Simulation summary

the Bethe-Salpeter equation (on r2SCAN's bands) predicts that RbSbSeS (Cc) has a lowest singlet exciton binding energy from the Bethe–Salpeter equation of 0.378 eV, a first bright exciton energy above S1 of 134 meV, a total oscillator strength per unit volume of the lowest-energy bright exciton of 0.59 per nm³ and an oscillator strength f of the lowest-energy bright exciton, maximized over light polarization of 1.8 per nm³.